Calculated properties

| Formula | Space group | Case | Method | Result |
|---|---|---|---|---|
| Ca2NpN3 | C2/m | 237Np Mössbauer spectrum | DFT (r2SCAN) | isomer shift against NpAl2 (Np) -31 mm/s |
| C$_{15}$H$_{14}$Br$_{2}$N$_{2}$O$_{3}$ | P$\bar{1}$, triclinic | - | r2SCAN+rVV10 | hole mass (at 11° from a) 3.4 m_e; hole mass (at 10° from [1−11]) 4.8 m_e; hole mass (at 21° from [011]) 24 m_e |
| B2 Ir2 Tb1 | Fddd, orthorhombic | - | DFT (r2SCAN) | reflectance (450 nm) 42 %; reflectance (550 nm) 37 %; reflectance (633 nm) 35 %; reflectance (650 nm) 34 % |
| B2 Na2 O6 Sn1 | R$\bar{3}$, rhombohedral | - | DFT (r2SCAN) | field gradient Vzz (Na) -0.014 ×10²¹ V/m²; field gradient's asymmetry (Na) 0.00; quadrupole coupling size (Na) 0.034 MHz; highest NQR line (Na) 0.017 MHz; field gradient Vzz (Sn) -1.06 ×10²¹ V/m²; field gradient's asymmetry (Sn) 0.00 |